L21 Co<sub>2</sub>ZrAl
functional: r²SCAN
mean atomic volume: 14.1 Å³ per atom